{"compound": "BaS2Se", "space_group": "P-421m", "method": "G0W0 with spin-orbit coupling", "calculated E_gap [eV]": 2.7}